rutile MgF2 (P42/mnm), interstitial O, in the growth that favours it most, with chemical potentials relative to the elements of -1.1 eV for O | r²SCAN with HSE06 band edges (remark: a lower state may be missing; an unsure finite-size correction; not checked against measurements) | ΔEf(q = +2) with the Fermi energy at the VBM 2.96 eV
bare cubic TaN(100), distorted, O atom (bonded to 2 Ta of the surface; one of 2 alike) of reacted O3 (split into 3 × O (on Ta)), coverage 0.65 per nm² | r²SCAN ΔSCF on r²SCAN+rVV10 geometries (remark: its lab check passed, but had no case like this; the thin slab distorts; the surface is metastable, as it has a lower form; the slab is probably too thin, so it may be 0.4 eV off; other products may be lower) | binding energy of the O 1s photoemission line (zero at the Fermi level, calibrated using one measured line) 530.13 eV
Hf₀.₅Zr₀.₅O₂ in the tetragonal P42/nmc structure with Sc replacing 12.5% of the cations, charge-balanced by vacancies on 3.12% of the O sites, clamped to the polar phase's (001) plane at 0% biaxial strain, in its own lowest orientation, one quasi-random Hf14Zr14Sc4O62 cell | r²SCAN+rVV10 (remark: this method missed its lab check) | mean static relative permittivity at constant strain 54.3 | static permittivity normal to the film at fixed strain, with its fourfold axis in the film's plane 66.1 | smallest principal static relative permittivity, strain-clamped 19.6 | middle principal static relative permittivity at fixed strain 54.6 | highest principal component of the static clamped-strain permittivity 88.7
pristine Rh(111), Si atom (in C6H18N3Si; bonded to 3 N, and to 2 Rh of the surface) of reacted SiH(NMe2)3 (split into C6H18N3Si (on Rh) and H (on Rh)), coverage 1.01 per nm² | r²SCAN ΔSCF on r²SCAN+rVV10 geometries (remark: not checked against measurements; other products may be lower) | core-level Si 2p3/2 binding-energy shift (relative to Si bonded to H and 3 N in gaseous SiH(NMe2)3, after adding the adsorbate-free surface's work function) -0.25 eV | initial-state part of the Si 2p3/2 shift (relative to Si bonded to H and 3 N in gaseous SiH(NMe2)3, after adding the adsorbate-free surface's work function) 2.37 eV | final-state (screening) part of the Si 2p3/2 shift (relative to Si bonded to H and 3 N in gaseous SiH(NMe2)3, after adding the adsorbate-free surface's work function) -2.62 eV
zinc-blende InSb (F-43m), interstitial Ti | r²SCAN+rVV10 with HSE06 band edges (remark: a lower state may be missing; a charge may not be stable; a further charge may be stable; this method missed its lab check) | most positive stable charge state 3 e
SiO₂(101) (α-cristobalite, single SiOH: 4.9 nm⁻²), Cl atom (in Cl4H2NSi2; bonded to Si; Cl-Si 2.03 Å; one of 3 alike) of the adsorbed product of the step O-Si(SiCl3)Cl2* + NH3 → O-Si(SiCl3)Cl(NH2)* + HCl (earlier: Si2Cl6 binds at O-H and loses Cl as HCl; SiCl3 = trichlorosilyl), coverage 0.61 per nm² | r²SCAN ΔSCF on r²SCAN+rVV10 geometries (remark: not checked against measurements; the product may have lower forms) | Cl 2p3/2 binding energy shift relative to Cl bonded to Si in gas-phase Si₂Cl₆ -0.32 eV | initial-state Cl 2p3/2 chemical shift referenced to Si-bonded Cl in the free Si₂Cl₆ molecule 0.15 eV | final-state contribution to the Cl 2p3/2 core-level shift relative to Cl bonded to Si in gas-phase Si₂Cl₆ -0.47 eV
C adatoms on the mixed Ru–Si-terminated (110) surface of CsCl-type RuSi, 0.97 nm² cell | r²SCAN+rVV10//rev-vdW-DF2 (remark: not checked against measurements; the surface itself rearranges; lies above a mixture of thinner and denser layers in rev-vdW-DF2) | E_f per adsorbate at 6.2 nm⁻² (average, referenced to CH₄(g) and H₂(g)) 2.75 eV | E_f per adsorbate at 8.2 nm⁻² (average, referenced to CH₄(g) and H₂(g)) 2.83 eV | E_f per adsorbate at 10.3 nm⁻² (average, referenced to CH₄(g) and H₂(g)) 2.85 eV | E_f per adsorbate at 12.3 nm⁻² (average, referenced to CH₄(g) and H₂(g)) 2.87 eV
bare TiN(100), tricarbonyl(2,3-dimethylbutadiene)ruthenium adsorbed on a full inhibitor layer of 3-hexyne (bound by hexyne → C6H9* + ½ H2; 2.8 per nm²), 1.78 nm² cell | rev-vdW-DF2//r²SCAN+rVV10 (remark: not checked against measurements; its electronic state is in doubt) | molecular adsorption energy, E(surface + molecule) − E(surface) − E(molecule) -0.44 eV
CF adsorbed on Ru(0001), with a quarter layer of O in hcp hollows (2×2), coverage 0.99 per nm², reacted: split into CO (with O from the surface, on Ru) and F (on Ru), 1 C-F bond opened | RPBE (remark: not checked against measurements; other products may be lower) | energy of reactive adsorption from the gas phase, negative for exothermic adsorption -5.13 eV
Cu₂O(100) model of the Cu native oxide, with 5.6 bridging OH sites per nm², reaction C6H11O* + H2O → C6H12O + OH* at a full inhibitor layer of 3-hexyne (bound by hexyne + H* → C6H11*; 2.8 per nm²), 1.43 nm² cell, gas at 10 Pa | transition-state theory on r²SCAN+rVV10 (remark: this method missed its lab check on layers' densities and losses; the adsorbed and transition states count from slightly different forms of the surface; the reference surface relaxed to a lower form) | Arrhenius activation energy Ea with the adsorbed state as initial state, T = 250 °C 0.82 eV | log10 of the pre-exponential factor for the reaction from the adsorbed state in s⁻¹ at 250 °C 12.0 | base-10 logarithm of the unimolecular rate constant from the adsorbed state in s⁻¹ at 250 °C 4.1
the gas-phase dissociative electron attachment e⁻ + NbF3Cl2 → NbF2Cl2⁻ + F | B2GP-PLYP-D3(BJ)//ωB97X-D3(BJ) (remark: not checked against measurements; a ground state's spin is unsure) | thermochemical onset at 0 K 3.01 eV
trivalent silicon defect bonded to three oxygen atoms near the SiO₂/Si(110) interface in model 2, 3.5 Å into the amorphous SiO2 from interface 1, total charge 0, reaction: Si• + H2 → Si-H + H | LC-ωPBE (remark: one path at one site in one model; the same calculation in HSE06 missed its lab check) | energy of the initial state with respect to the neutral dangling bond plus free H₂ 0.12 eV | TS energy referenced to the separated reactants, neutral dangling bond and gas-phase H₂ 0.82 eV | energy change from the isolated neutral dangling bond and gaseous H₂ to the final state 0.46 eV | E(separated products) − E(separated reactants) 0.39 eV
zinc-blende GeSi, Ca dopant on a Ge site (Ca_Ge) | HSE06 (remark: not converged with the cell's size; a charge may not be stable) | zero-phonon transition energy for hole capture by the q = -2 defect 0.57 eV
amorphous Si₃N₄, surface groups: 4.3 NH₂/nm² + 4.3 NH/nm², reaction GeH4 → GeH3* + H* (with the H going to the surface's N, opening one of the surface's Si-N bonds), 1.16 nm² cell, gas at 10 Pa | transition-state theory on HSE06-D3(BJ)//r²SCAN+rVV10 (remark: r2SCAN+rVV10 missed its lab check on sticking probabilities; its edge-sharing tetrahedra may be unusually reactive; one patch of a glass that a learned potential made; the product can fall back, so it assumes a further step that takes 1 s; the slab has a lower form) | lg(r_net / s⁻¹) per site, competing pathways excluded, T = 150 °C -11.2 | lg(r_net / s⁻¹) per site, competing pathways excluded, T = 250 °C -11.2 | lg(r_net / s⁻¹) per site, competing pathways excluded, T = 350 °C -11.1 | lg(r_net / s⁻¹) per site, competing pathways excluded, T = 450 °C -11.0
amorphous InGaZnO4, In atom (bonded to 5 O; 3.89 Å from the defect) at an O vacancy holding one H (charge -1; as H on metal; the missing O was bonded to 1 In, 2 Ga and 1 Zn; nearest metals Ga at 1.8 Å, Ga at 2.1 Å, In at 2.3 Å, Zn at 2.4 Å and In at 3.7 Å) | LAK on r²SCAN geometries (remark: such values missed their lab check, which had only other elements; a learned potential made the glass; metals trap two of the electrons, and in HSE06 such forms are almost never as stable as charge +1) | quadrupole coupling constant C_Q of ¹¹⁵In -302 MHz
gas-phase reaction SeF2 → SeF + F | a collision-limit estimate on PBE0-D3(BJ) (remark: not checked against measurements) | upper limit of log10 k∞ (k∞ in s⁻¹) at 200 °C -21.3 | upper limit of log10 k∞ (k∞ in s⁻¹) at 300 °C -14.8 | upper limit of log10 k∞ (k∞ in s⁻¹) at 400 °C -10.1
elemental silicon (Si), Cl-S pair (Clᵢ–S_Si), charge 0, spin 1/2, about Cs symmetry, nucleus: Si with 4 Si at 2.34 to 2.36 Å, 3.44 Å from the atom with the most spin, mean of 2 alike | DD-PBE0 on HSE06 geometries | local spin population from Voronoi analysis 0.021 electrons
otherwise hydrogen-terminated 4H-SiC(0001) surface with steps one bilayer high, reaction SiCl4(g) → SiCl3* + Cl* (dissociative adsorption) at two neighbouring atoms of a step's edge (bare C and bare C), 2.62 nm² cell | r²SCAN+rVV10 (remark: this method missed its lab check on barriers; a spin crossing wasn't calculated) | Ea from the adsorbed state 1.68 eV | ETS relative to separated reactants 1.33 eV | energy barrier of the reverse step 2.38 eV | overall activation energy, largest rise from any state to a later one 1.68 eV
loss of one H atom from adsorbed CH₃NHCCH to the Al/Co-terminated CoAl(110) surface, leaving CH₃NCCH* and H* | r²SCAN+rVV10//rev-vdW-DF2 (remark: not checked against measurements; the slab's lower magnetic state isn't used) | reaction energy with each species adsorbed separately -0.13 eV
isolated Si⁰–Au⁰ atom pair, lowest electronic state found, classical scattering by the repulsive part of the potential, by centre-of-mass energy | scalar-relativistic CCSD(T) (remark: not checked against measurements) | momentum-transport cross section for collisions at 100 eV 4.01 Å² | momentum-transport cross section for collisions at 300 eV 2.53 Å² | momentum-transport cross section for collisions at 1000 eV 1.33 Å²
molybdenum (Mo) (Im3̄m), freestanding 0.45-nm-thick (110)-oriented thin film, 2 atomic layers, 300 K, current along [1-1-1] | RPBE on rescaled r²SCAN geometries (remark: not checked against measurements) | ballistic conductance per unit width 10.2 G₀/nm | ballistic conductance per unit area 1.76 ×10¹⁵ S/m² | area-normalized ballistic conductance relative to bulk 1.44 | conductivity ratio σ/σ_bulk assuming equal, constant relaxation times 1.15
amorphous Ga-Zn oxide (Ga:Zn = 5:1), O atom (bonded to 3 Ga; to 2 Ga and 1 Zn without the defect; 3.00 Å from the defect) at interstitial H (charge -1; as H on metal; nearest metals Ga at 1.5 Å, Ga at 1.8 Å, Ga at 3.0 Å, Ga at 3.1 Å and Ga at 3.2 Å) | r2SCAN (remark: such values missed their lab check; a learned potential made the glass; usually not the lowest form at this charge; the sign means little, as η is near 1) | oxygen-17 quadrupolar coupling C_Q 3.66 MHz | electric field gradient asymmetry parameter 0.98
gas-phase reaction ZnCl(OiPr) → Zn(OiPr) + Cl | ωB97M-V//PBE0-D3(BJ) | BDE_298 440.5 kJ/mol | free energy change ΔG for the reaction at 298 K, 1 bar 401 kJ/mol | free energy change ΔG for the reaction at 500 K, 1 bar 373 kJ/mol | free energy change ΔG for the reaction at 700 K, 1 bar 345 kJ/mol
the aqueous cleavage of the Si-Si bond of SiH2(OH)-SiH(SiH3)2 (a cluster model of silicon) by HF2⁻, 3 further explicit waters, etchant at 1 mol/L, associative path | ωB97M-V/C-PCM//B3LYP-D4 (remark: this method missed its lab check) | G(product complex) − G(separated reactants) at 25 °C -99.3 kJ/mol